Crystal; Symmetry; System; Method; Result
RuB; I41md; (110) surface, 9.0 Å film; rMS-RPBEl; E_vac − EF 4.03 eV
TiMoSn; I4/mmm, tetragonal; -; PBEsol; "electronic density of states near the Fermi level (within about 0.2 eV) 0.769 states/eV per atom; shear modulus (VRH average) 54.30 GPa; Young's modulus (Voigt–Reuss–Hill average) 143.0 GPa; C11 222.9 GPa; C12 68.82 GPa; C13 100.3 GPa"